First-principles data

optB88-vdW run on CuCdAlS3 [Cm], +2% biaxial strain in the (001) plane finished: total energy per atom referenced to zero strain = 4.426 meV/atom, avg. in-plane stress (+ = tension) = 1.635 GPa
DFT-PBEsol run on Na2CsNbO4 [I-42m], -2% biaxial strain in the (001) plane finished: total energy per atom referenced to zero strain = 4.250 meV/atom, avg. in-plane stress (+ = tension) = -1.813 GPa
DFT-r2SCAN run on ordered Cd0.25Hg0.25Zn0.5S [No. 160], -3% [11-20] uniaxial strain finished: total energy per atom referenced to zero strain = 4.061 meV/atom, σ_uniaxial (tensile > 0) = -1.945 GPa
PET-OMat-S (machine-learned potential) run on fct iron platinum, +3% [100] uniaxial strain finished: total energy per atom referenced to zero strain = 8.543 meV/atom, σ_uniaxial (tensile > 0) = 6.306 GPa
PET-MAD-S 1.6+D3(BJ) (machine-learned potential) run on ordered AuBr0.5I0.5 [No. 113], +1% strain along the [110] axis, no transverse cell relaxation finished: total energy per atom referenced to zero strain = 0.261 meV/atom, σ_uniaxial (tensile > 0) = 0.263 GPa
EAM (force field) run on gamma-TiCu [P4/nmm], +3% shear strain between [100] and [001] finished: total energy per atom referenced to zero strain = 3.030 meV/atom, τ_shear = 2.201 GPa
CHGNet 0.3.0 (machine-learned potential) run on PbSnTe2 [R3m], +1.2% uniaxial strain along [1-100] finished: total energy per atom referenced to zero strain = -0.858 meV/atom, σ_uniaxial (tensile > 0) = -0.021 GPa
PET-MAD-S 1.6 (machine-learned potential) run on ilmenite magnesium titanium trioxide, -1.5% [0001] uniaxial strain finished: total energy per atom referenced to zero strain = 1.751 meV/atom, σ_uniaxial (tensile > 0) = -3.705 GPa
vdW-DF3-opt1 run on wurtzite zinc telluride, +1.8% [1-100]/[11-20] shear strain finished: total energy per atom referenced to zero strain = 0.647 meV/atom, τ_shear = 0.408 GPa
GFN1-xTB (tight binding) run on ordered InAs0.75Sb0.25 [No. 160], (0001) in-plane biaxial strain of -1.5% finished: total energy per atom referenced to zero strain = 3.006 meV/atom, avg. in-plane stress (+ = tension) = -1.090 GPa
DFT-PBEsol run on GeSi5 [No. 44], +2% [001] uniaxial strain finished: total energy per atom referenced to zero strain = 3.004 meV/atom, σ_uniaxial (tensile > 0) = 2.403 GPa
BEEF-vdW run on double perovskite TaLa2NaO6, +2.25% [010]/[100] shear strain finished: total energy per atom referenced to zero strain = 1.156 meV/atom, τ_shear = 1.141 GPa
TM run on GaN (gallium mononitride), +2% (10-10) biaxial strain, out-of-plane dimension fixed finished: total energy per atom referenced to zero strain = 12.06 meV/atom, avg. in-plane stress (+ = tension) = 7.223 GPa
DFT-r2SCAN run on ordered Ba0.5Ca0.5As [No. 187], +1% [1-100] uniaxial strain finished: total energy per atom referenced to zero strain = 0.594 meV/atom, σ_uniaxial (tensile > 0) = 0.607 GPa
DFT-r2SCAN run on Bi2Te2O7 [No. 12], +1% [100] uniaxial strain finished: total energy per atom referenced to zero strain = 0.522 meV/atom, σ_uniaxial (tensile > 0) = 1.007 GPa
PBEsol+SOC run on PbCsCO3F [No. 187], (0001) in-plane biaxial strain of +0.5% finished: total energy per atom referenced to zero strain = 0.264 meV/atom, avg. in-plane stress (+ = tension) = 0.481 GPa